When Ba4Ta2O9 (space group P63/m) is calculated with Boltzmann equation in the hybrid HSE06, the κC/(κP + κC) at room temperature (phonon BTE, HSE06) is 38.40 %, the ratio of the largest to the smallest principal lattice thermal conductivity at room temperature calculated with the HSE06 hybrid functional is 1.39, the κL along the lowest-κL direction (HSE06, 300 K) is 0.76 W/m·K, the mean relative phonon linewidth at room temperature (HSE06) is 7.5 % and the average κL at room temperature (HSE06, BTE) is 0.96 W/m·K.

When chalcopyrite MgSnAs2 (space group I-42d) is calculated with Boltzmann equation in the hybrid HSE06, the κC/(κP + κC) at room temperature (phonon BTE, HSE06) is 1.00 %, the highest-to-lowest directional ratio of lattice thermal conductivity κl at room temperature obtained by solving the BTE with HSE06 is 1.06, the lowest principal lattice thermal conductivity (LTC) at room temperature from an HSE06 phonon BTE calculation is 13.66 W/m·K, the phonon ⟨Γ/ω⟩ at room temperature (HSE06, BTE) is 0.70 % and the Tr(κph)/3 at room temperature at the HSE06 level is 14.0 W/m·K.

When YScB2O6 (space group R-3) is calculated with Boltzmann equation in the hybrid HSE06, the κC/(κP + κC) at room temperature (phonon BTE, HSE06) is 3.33 %, the highest-to-lowest directional ratio of lattice thermal conductivity κl at room temperature obtained by solving the BTE with HSE06 is 1.20, the lowest principal lattice thermal conductivity (LTC) at room temperature from an HSE06 phonon BTE calculation is 8.47 W/m·K, the phonon ⟨Γ/ω⟩ at room temperature (HSE06, BTE) is 1.57 %, the average κL at room temperature (HSE06, BTE) is 9.58 W/m·K and the orientation-averaged phonon thermal conductivity at room temperature for a crystallite size of 20 nm, calculated with the HSE06 hybrid functional is 4.08 W/m·K.

When Hf3Sc4O12 (space group P-1) is calculated with Boltzmann equation in the hybrid HSE06, the κC/(κP + κC) at room temperature (phonon BTE, HSE06) is 25.93 %, the ratio of the largest to the smallest principal lattice thermal conductivity at room temperature calculated with the HSE06 hybrid functional is 1.33, the κL along the lowest-κL direction (HSE06, 300 K) is 2.60 W/m·K, the mean relative phonon linewidth at room temperature (HSE06) is 3.4 % and the average κL at room temperature (HSE06, BTE) is 2.97 W/m·K.

When RuMgLaSrO6 (space group Pc) is calculated with Boltzmann equation in the hybrid HSE06, the κC/(κP + κC) at room temperature (phonon BTE, HSE06) is 12.55 % and the phonon ⟨Γ/ω⟩ at room temperature (HSE06, BTE) is 2.66 %.

When MnNaRb2F6 (space group I4/mmm) is calculated with Boltzmann equation in the hybrid HSE06, the κC/(κP + κC) at room temperature (phonon BTE, HSE06) is 16.00 % and the phonon ⟨Γ/ω⟩ at room temperature (HSE06, BTE) is 6.70 %.

When zinc-blende GaAs (space group F-43m) is calculated with Boltzmann equation in the hybrid HSE06, the κC/(κP + κC) at room temperature (phonon BTE, HSE06) is 0.00 %, the highest-to-lowest directional ratio of lattice thermal conductivity κl at room temperature obtained by solving the BTE with HSE06 is 1.00, the lowest principal lattice thermal conductivity (LTC) at room temperature from an HSE06 phonon BTE calculation is 45.05 W/m·K, the phonon ⟨Γ/ω⟩ at room temperature (HSE06, BTE) is 0.50 % and the Tr(κph)/3 at room temperature at the HSE06 level is 45.1 W/m·K. Experiment gives GaAs (F-43m) a thermal conductivity of 46 W/(m K) (typical value).

When CaV4O10 (space group Pmm2) is calculated with Boltzmann equation in the hybrid HSE06, the κC/(κP + κC) at room temperature (phonon BTE, HSE06) is 9.70 % and the phonon ⟨Γ/ω⟩ at room temperature (HSE06, BTE) is 2.50 %.

We ran Boltzmann equation in the hybrid HSE06 on SnHgRb2Te4 (space group I-42m) and found that its κC/(κP + κC) at room temperature (phonon BTE, HSE06) is 15.41 %, its ratio of the largest to the smallest principal lattice thermal conductivity at room temperature calculated with the HSE06 hybrid functional is 2.88, its κL along the lowest-κL direction (HSE06, 300 K) is 0.31 W/m·K, its mean relative phonon linewidth at room temperature (HSE06) is 5.2 % and its average κL at room temperature (HSE06, BTE) is 0.50 W/m·K.

When fergusonite NbYO4 (space group C2/c) is calculated with Boltzmann equation in the hybrid HSE06, the κC/(κP + κC) at room temperature (phonon BTE, HSE06) is 10.00 %, the ratio of the largest to the smallest principal lattice thermal conductivity at room temperature calculated with the HSE06 hybrid functional is 1.42, the κL along the lowest-κL direction (HSE06, 300 K) is 3.78 W/m·K, the mean relative phonon linewidth at room temperature (HSE06) is 2.5 % and the average κL at room temperature (HSE06, BTE) is 4.79 W/m·K.

We ran Boltzmann equation in the hybrid HSE06 on InBiTe2 (space group R-3m) and found that its κC/(κP + κC) at room temperature (phonon BTE, HSE06) is 16.01 % and its phonon ⟨Γ/ω⟩ at room temperature (HSE06, BTE) is 4.98 %.

When Mg2BaSi2O7 (space group C2/c) is calculated with Boltzmann equation in the hybrid HSE06, the κC/(κP + κC) at room temperature (phonon BTE, HSE06) is 43.04 % and the mean relative phonon linewidth at room temperature (HSE06) is 3.4 %.

When TbPr3O6 (space group R-3) is calculated with Boltzmann equation in the hybrid HSE06, the κC/(κP + κC) at room temperature (phonon BTE, HSE06) is 4.97 %, the highest-to-lowest directional ratio of lattice thermal conductivity κl at room temperature obtained by solving the BTE with HSE06 is 1.11, the lowest principal lattice thermal conductivity (LTC) at room temperature from an HSE06 phonon BTE calculation is 8.44 W/m·K, the mean relative phonon linewidth at room temperature (HSE06) is 1.9 % and the Tr(κph)/3 at room temperature at the HSE06 level is 9.04 W/m·K.

When AgZnGaTe3 (space group Cm) is calculated with Boltzmann equation in the hybrid HSE06, the κC/(κP + κC) at room temperature (phonon BTE, HSE06) is 1.88 %, the highest-to-lowest directional ratio of lattice thermal conductivity κl at room temperature obtained by solving the BTE with HSE06 is 1.29, the lowest principal lattice thermal conductivity (LTC) at room temperature from an HSE06 phonon BTE calculation is 2.83 W/m·K, the phonon ⟨Γ/ω⟩ at room temperature (HSE06, BTE) is 1.99 %, the average κL at room temperature (HSE06, BTE) is 3.20 W/m·K and the orientation-averaged phonon thermal conductivity at room temperature for a crystallite size of 20 nm, calculated with the HSE06 hybrid functional is 0.990 W/m·K.

We ran Boltzmann equation in the hybrid HSE06 on beta-Ga2Se3 (space group Cc) and found that its κC/(κP + κC) at room temperature (phonon BTE, HSE06) is 1.63 %, its highest-to-lowest directional ratio of lattice thermal conductivity κl at room temperature obtained by solving the BTE with HSE06 is 1.45, its lowest principal lattice thermal conductivity (LTC) at room temperature from an HSE06 phonon BTE calculation is 4.37 W/m·K, its phonon ⟨Γ/ω⟩ at room temperature (HSE06, BTE) is 1.01 % and its Tr(κph)/3 at room temperature at the HSE06 level is 5.16 W/m·K. In the lab, Ga2Se3 (defect zinc blende, F-43m) shows a thermal conductivity of 0.51 W/(m K) (lattice part).

We ran Boltzmann equation in the hybrid HSE06 on AgSc3S (space group Pnma) and found that its κC/(κP + κC) at room temperature (phonon BTE, HSE06) is 5.34 % and its mean relative phonon linewidth at room temperature (HSE06) is 1.1 %.

When orthorhombic VCrO4 is calculated with Boltzmann equation in the hybrid HSE06, the κC/(κP + κC) at room temperature (phonon BTE, HSE06) is 0.85 % and the phonon ⟨Γ/ω⟩ at room temperature (HSE06, BTE) is 0.66 %.

When Y3GaO6 (space group Cmc21) is calculated with Boltzmann equation in the hybrid HSE06, the κC/(κP + κC) at room temperature (phonon BTE, HSE06) is 9.60 %, the highest-to-lowest directional ratio of lattice thermal conductivity κl at room temperature obtained by solving the BTE with HSE06 is 1.78, the lowest principal lattice thermal conductivity (LTC) at room temperature from an HSE06 phonon BTE calculation is 3.51 W/m·K, the phonon ⟨Γ/ω⟩ at room temperature (HSE06, BTE) is 2.00 %, the average κL at room temperature (HSE06, BTE) is 4.80 W/m·K and the orientation-averaged phonon thermal conductivity at room temperature for a crystallite size of 20 nm, calculated with the HSE06 hybrid functional is 2.22 W/m·K.

We ran Boltzmann equation in the hybrid HSE06 on ordered Ga0.5Al0.5Sb (space group R3m) and found that its κC/(κP + κC) at room temperature (phonon BTE, HSE06) is 0.12 %, its highest-to-lowest directional ratio of lattice thermal conductivity κl at room temperature obtained by solving the BTE with HSE06 is 1.07, its lowest principal lattice thermal conductivity (LTC) at room temperature from an HSE06 phonon BTE calculation is 41.38 W/m·K, its phonon ⟨Γ/ω⟩ at room temperature (HSE06, BTE) is 0.36 %, its average κL at room temperature (HSE06, BTE) is 43.23 W/m·K and its orientation-averaged phonon thermal conductivity at room temperature for a crystallite size of 20 nm, calculated with the HSE06 hybrid functional is 4.35 W/m·K.

When 10H-ZnS is calculated with Boltzmann equation in the hybrid HSE06, the κC/(κP + κC) at room temperature (phonon BTE, HSE06) is 1.70 %, the highest-to-lowest directional ratio of lattice thermal conductivity κl at room temperature obtained by solving the BTE with HSE06 is 1.34, the lowest principal lattice thermal conductivity (LTC) at room temperature from an HSE06 phonon BTE calculation is 22.40 W/m·K, the phonon ⟨Γ/ω⟩ at room temperature (HSE06, BTE) is 1.92 %, the average κL at room temperature (HSE06, BTE) is 27.42 W/m·K and the orientation-averaged phonon thermal conductivity at room temperature for a crystallite size of 20 nm, calculated with the HSE06 hybrid functional is 3.8 W/m·K. Experimentally, ZnS (phase not stated) has a thermal conductivity of 27 W/(m K) (polycrystal, CVD, multispectral grade).

We ran Boltzmann equation in the hybrid HSE06 on MgCu2SiSe4 (space group Pmn2_1) and found that its κC/(κP + κC) at room temperature (phonon BTE, HSE06) is 4.12 %, its highest-to-lowest directional ratio of lattice thermal conductivity κl at room temperature obtained by solving the BTE with HSE06 is 1.28, its lowest principal lattice thermal conductivity (LTC) at room temperature from an HSE06 phonon BTE calculation is 2.80 W/m·K, its phonon ⟨Γ/ω⟩ at room temperature (HSE06, BTE) is 2.60 % and its Tr(κph)/3 at room temperature at the HSE06 level is 3.27 W/m·K.

We ran Boltzmann equation in the hybrid HSE06 on WLa6O12 (space group R-3) and found that its κC/(κP + κC) at room temperature (phonon BTE, HSE06) is 14.73 %, its highest-to-lowest directional ratio of lattice thermal conductivity κl at room temperature obtained by solving the BTE with HSE06 is 1.17, its lowest principal lattice thermal conductivity (LTC) at room temperature from an HSE06 phonon BTE calculation is 2.83 W/m·K, its phonon ⟨Γ/ω⟩ at room temperature (HSE06, BTE) is 3.09 %, its average κL at room temperature (HSE06, BTE) is 2.99 W/m·K and its orientation-averaged phonon thermal conductivity at room temperature for a crystallite size of 20 nm, calculated with the HSE06 hybrid functional is 1.61 W/m·K.

We ran Boltzmann equation in the hybrid HSE06 on MnMgO3 ilmenite and found that its κC/(κP + κC) at room temperature (phonon BTE, HSE06) is 1.49 % and its phonon ⟨Γ/ω⟩ at room temperature (HSE06, BTE) is 0.85 %.

When Al2GeTe (space group I-42d) is calculated with Boltzmann equation in the hybrid HSE06, the κC/(κP + κC) at room temperature (phonon BTE, HSE06) is 0.63 %, the highest-to-lowest directional ratio of lattice thermal conductivity κl at room temperature obtained by solving the BTE with HSE06 is 1.08, the κL along the lowest-κL direction (HSE06, 300 K) is 21.37 W/m·K, the phonon ⟨Γ/ω⟩ at room temperature (HSE06, BTE) is 0.74 % and the average κL at room temperature (HSE06, BTE) is 22.47 W/m·K.

When AgZn2GaSe4 (space group I-42m) is calculated with Boltzmann equation in the hybrid HSE06, the κC/(κP + κC) at room temperature (phonon BTE, HSE06) is 3.00 %, the highest-to-lowest directional ratio of lattice thermal conductivity κl at room temperature obtained by solving the BTE with HSE06 is 1.02, the lowest principal lattice thermal conductivity (LTC) at room temperature from an HSE06 phonon BTE calculation is 3.54 W/m·K, the phonon ⟨Γ/ω⟩ at room temperature (HSE06, BTE) is 1.90 %, the average κL at room temperature (HSE06, BTE) is 3.60 W/m·K and the orientation-averaged phonon thermal conductivity at room temperature for a crystallite size of 20 nm, calculated with the HSE06 hybrid functional is 1.2 W/m·K.

We ran Boltzmann equation in the hybrid HSE06 on Ta2Ca2O7 (space group Fd-3m) and found that its κC/(κP + κC) at room temperature (phonon BTE, HSE06) is 22.00 %, its highest-to-lowest directional ratio of lattice thermal conductivity κl at room temperature obtained by solving the BTE with HSE06 is 1.00, its lowest principal lattice thermal conductivity (LTC) at room temperature from an HSE06 phonon BTE calculation is 3.02 W/m·K, its phonon ⟨Γ/ω⟩ at room temperature (HSE06, BTE) is 3.78 % and its Tr(κph)/3 at room temperature at the HSE06 level is 3.02 W/m·K.

We ran Boltzmann equation in the hybrid HSE06 on SiAsN3 (space group P2_1) and found that its κC/(κP + κC) at room temperature (phonon BTE, HSE06) is 0.11 %, its highest-to-lowest directional ratio of lattice thermal conductivity κl at room temperature obtained by solving the BTE with HSE06 is 1.24, its lowest principal lattice thermal conductivity (LTC) at room temperature from an HSE06 phonon BTE calculation is 57.65 W/m·K, its phonon ⟨Γ/ω⟩ at room temperature (HSE06, BTE) is 0.45 % and its Tr(κph)/3 at room temperature at the HSE06 level is 65.7 W/m·K.

We ran Boltzmann equation in the hybrid HSE06 on rock-salt BaPo and found that its κC/(κP + κC) at room temperature (phonon BTE, HSE06) is 0.76 %, its highest-to-lowest directional ratio of lattice thermal conductivity κl at room temperature obtained by solving the BTE with HSE06 is 1.00, its κL along the lowest-κL direction (HSE06, 300 K) is 4.96 W/m·K, its phonon ⟨Γ/ω⟩ at room temperature (HSE06, BTE) is 1.24 % and its average κL at room temperature (HSE06, BTE) is 4.96 W/m·K.

We ran Boltzmann equation in the hybrid HSE06 on V2CrLi3O6 (space group C2/m) and found that its κC/(κP + κC) at room temperature (phonon BTE, HSE06) is 7.04 % and its phonon ⟨Γ/ω⟩ at room temperature (HSE06, BTE) is 2.51 %.

When CsAcNb2O7 (space group P4/mmm) is calculated with Boltzmann equation in the hybrid HSE06, the κC/(κP + κC) at room temperature (phonon BTE, HSE06) is 13.05 %, the highest-to-lowest directional ratio of lattice thermal conductivity κl at room temperature obtained by solving the BTE with HSE06 is 4.93, the lowest principal lattice thermal conductivity (LTC) at room temperature from an HSE06 phonon BTE calculation is 0.81 W/m·K, the phonon ⟨Γ/ω⟩ at room temperature (HSE06, BTE) is 4.40 % and the Tr(κph)/3 at room temperature at the HSE06 level is 2.94 W/m·K.

When ZnBeGe2As4 (space group I-42m) is calculated with Boltzmann equation in the hybrid HSE06, the κC/(κP + κC) at room temperature (phonon BTE, HSE06) is 0.27 % and the phonon ⟨Γ/ω⟩ at room temperature (HSE06, BTE) is 0.38 %.

We ran Boltzmann equation in the hybrid HSE06 on murdochite-type MnNi6O8 and found that its κC/(κP + κC) at room temperature (phonon BTE, HSE06) is 3.00 % and its phonon ⟨Γ/ω⟩ at room temperature (HSE06, BTE) is 1.80 %.